Simulation summary

[r2SCAN+rVV10] free-standing (010) slab of monoclinic (P21/c) ZrO2 with 6 cation layers, 2 N substituted for 3 O, 1× per 27 Å² surface cell on each side (remark: not checked against measurements): average bond length d_avg of surface O coordinated to 4 metal atoms = 2.21 Å, avg. Bader charge of surface O (CN = 4) = -1.39 e
[r2SCAN+rVV10] unsupported 5-cation-layer Hf0.5Zr0.5O2 (211) slab cleaved from the antipolar Pbca phase, indexing cell: 10.0 × 5.2 × 5.1 Å, cation order: alternating Hf/Zr planes, HF coverage: 3 per 90 Å² cell on each face (remark: not checked against measurements; sensitive to the arrangement of H): average bond length of 4-fold coordinated O at the surface with the lower vacuum level = 2.18 Å, average Bader charge of O bonded to 4 cations at the surface with the lower vacuum level = -1.34 e, mean d(cation–OH) for OH bonded to 2 cations on the face with lower E_vac = 2.19 Å, average net Bader charge of OH with 2 cation neighbors at the lower-vacuum-level surface = -0.68 e